First-principles data

Within HSE06, calcium magnesium oxide [R-3m, no. 166] is found to have a computed least direct gap of 6.05 eV.

Within r2SCAN, CaZnTeS [P3m1, no. 156] is found to have a lattice thermal conductivity in its best direction at 300 K by the Boltzmann equation in r2SCAN of 3.17 W/(m K).

Within Boltzmann equation in r2SCAN, with Y's mass set to 45, ordered Y$_2$Se$_{0.5}$S$_{2.5}$ [C2/m, no. 12] (temperature: 300, mass of: Y, mass: 45.0) is found to have a share of the lattice thermal conductivity that is tunnelling between modes at 300 K by the Boltzmann equation in r2SCAN, with one element's mass changed of 3.89 %, a share of the heat-carrying phonons' scattering that is by four-phonon collisions at 300 K by the Boltzmann equation in r2SCAN, with one element's mass changed of 6.9 %, a free path beyond which half of the heat is carried at 300 K by the Boltzmann equation in r2SCAN, with one element's mass changed of 21.3 nm, a lattice thermal conductivity along a at 300 K by the Boltzmann equation in r2SCAN, with one element's mass changed of 4.32 W/(m K), a lattice thermal conductivity along b at 300 K by the Boltzmann equation in r2SCAN, with one element's mass changed of 8.41 W/(m K) and a lattice thermal conductivity along c at 300 K by the Boltzmann equation in r2SCAN, with one element's mass changed of 2.60 W/(m K).

Within r2SCAN+rVV10, La$_2$UTc$_2$(11-1) [C2/c, no. 15] is found to have a surface energy of 1.27 J/m2.

Ni$_{11}$V$_6$O$_{26}$ [P-1, no. 2] was studied in r2SCAN+U, where its bulk modulus equals 131 GPa.

Within HSE06, SiBrCl$_2$ [C2/m, no. 12] is found to have an energy of formation of -1.13 eV/atom.

LiLa$_4$GaO$_8$(131) [Cmmm, no. 65] was studied in r2SCAN, where its ionization energy equals 5.72 eV.

Within r2SCAN, Ca$_3$AsP$_2$ [P-62m, no. 189] (carriers: holes, per-atom: 0.1) is found to have a superconducting temperature with 0.1 holes per atom in r2SCAN of 0.0 K, a superconducting temperature by anisotropic theory with 0.1 holes per atom in r2SCAN of 0.0 K, an electron-phonon coupling λ with 0.1 holes per atom in r2SCAN of 0.25 and a logarithmic mean energy of the phonons that couple with 0.1 holes per atom in r2SCAN of 18.2 meV.